{"compound": "trigonal antimony(III) iodide", "system": "+3% isotropic strain within the (0001) plane", "method": "PBE+D3(BJ)", "energy relative to the unstrained cell [meV/atom]": 6.107, "mean in-plane stress, positive in tension [GPa]": 0.777}